Computed values

Calculations on SnTiSr₂O₆ (space group P2₁/c, No. 14) with DFT-r2SCAN yield a ρ_calc of 5.78 g/cm^3, an energy relative to competing phases of 7 meV per atom and a cohesive energy (E_coh) of 5.82 eV per atom.
With r2SCAN+rVV10, we obtain for Ir₂Os₂NdB₄ (space group P4̄, No. 81) a ρ_calc of 13.80 g/cm^3, an energy relative to competing phases of 47 meV per atom and a DOS at the Fermi level of 0.28 per eV per atom.
With r2SCAN+rVV10, we obtain for Rb3Tl5 (space group C2/c) a ρ_calc of 6.85 g/cm^3, an energy relative to competing phases of 37 meV per atom, a cohesive energy (E_coh) of 1.91 eV per atom and a DOS at the Fermi level of 0.29 per eV per atom.
Calculations on Na₂KBP₂ (space group I4/mmm, No. 139) with DFT-r2SCAN yield a ρ_calc of 1.70 g/cm^3, an energy relative to competing phases of 22 meV per atom and a cohesive energy (E_coh) of 3.14 eV per atom.
With DFT-r2SCAN, we obtain for HfN₆ (space group P6₃/m, No. 176) a ρ_calc of 4.56 g/cm^3, an energy relative to competing phases of 600 meV per atom, a cohesive energy (E_coh) of 5.05 eV per atom and a DOS at the Fermi level of 0.38 per eV per atom.
With r2SCAN+rVV10, we obtain for PbZnVO4(OH) (space group P212121) a ρ_calc of 6.31 g/cm^3, an energy relative to competing phases of -42 meV per atom and a cohesive energy (E_coh) of 4.87 eV per atom. Experimentally, PbZnVO4(OH) (descloizite, Pnma) has a density of 6.2 g/cm³ (specific gravity of mineral).
Calculations on Nb₃As₂Se₅ (space group P4₂/mnm, No. 136) with DFT-r2SCAN yield a ρ_calc of 7.12 g/cm^3, an energy relative to competing phases of 64 meV per atom and a cohesive energy (E_coh) of 4.55 eV per atom.
Calculations on niobium oxide dibromide (space group C2, No. 5) with rev-vdW-DF2 yield a ρ_calc of 4.85 g/cm^3.
With DFT-r2SCAN, we obtain for IrScCu₂S₄ (space group Pm, No. 6) a ρ_calc of 6.03 g/cm^3, an energy relative to competing phases of 113 meV per atom and a cohesive energy (E_coh) of 4.69 eV per atom.
With r2SCAN+rVV10, we obtain for FeLiCs₂Cl₆ (space group Fm3̄m, No. 225) a ρ_calc of 3.55 g/cm^3, an energy relative to competing phases of 5 meV per atom and a cohesive energy (E_coh) of 3.50 eV per atom.
With r2SCAN+rVV10, we obtain for TlIBr₂ (space group R3̄m, No. 166) a ρ_calc of 6.04 g/cm^3, an energy relative to competing phases of 43 meV per atom and a cohesive energy (E_coh) of 2.19 eV per atom.
Calculations on quartz-type boron arsenate with DFT-r2SCAN yield a ρ_calc of 4.00 g/cm^3, an energy relative to competing phases of 30 meV per atom and a cohesive energy (E_coh) of 5.20 eV per atom. Measurements on it find a density of 4.004 g/cm³ (high-pressure trigonal, quartz type, calculated from X-ray cell).
Calculations on potassium aurate (space group Cmcm, No. 63) with DFT-r2SCAN yield a ρ_calc of 5.84 g/cm^3, an energy relative to competing phases of 6 meV per atom and a cohesive energy (E_coh) of 3.39 eV per atom. Experiment gives KAuO2 (Pmmm) a density of 7.06 g/cm³ (X-ray powder diffraction).
Calculations on Au₂LiI₃ (space group C222₁, No. 20) with r2SCAN+rVV10 yield a ρ_calc of 6.72 g/cm^3 and a cohesive energy (E_coh) of 2.66 eV per atom.
With DFT-r2SCAN, we obtain for Zn2PI (space group I-42d) a ρ_calc of 4.66 g/cm^3, an energy relative to competing phases of -12 meV per atom and a cohesive energy (E_coh) of 2.35 eV per atom.
Calculations on Pb₄B₅P₅O₂₄ (space group R3, No. 146) with DFT-r2SCAN yield a ρ_calc of 5.07 g/cm^3, an energy relative to competing phases of 217 meV per atom and a cohesive energy (E_coh) of 5.45 eV per atom.